Gd3Co2Zn [P4/mmm], on the lattice of Lu3Co2Zn
functional: r2SCAN
single-crystal elastic constant C13: 80.87 GPa
single-crystal elastic constant C33: 150.4 GPa
single-crystal elastic constant C44: 47.62 GPa
largest on-site spin moment: 6.965 Bohr magnetons
Poisson's ratio νH in the Hill approximation: 0.308
polycrystalline longitudinal elastic wave velocity vl: 4.043 km/s

trigonal Pb3SeTe2 [#164]
functional: rev-vdW-DF2
K0: 44 GPa

Ruddlesden-Popper Zr3Ba4S10 [#139], -3% uniaxial strain along [110]
functional: HSE06
V/N: 26.0 Å³ per atom

cubic Sn4Ag3Ni5Zr4 [#215], on the lattice of Zr4Ag3Pd5Sn4
functional: HSE06
theoretical band-gap energy: 0.00 eV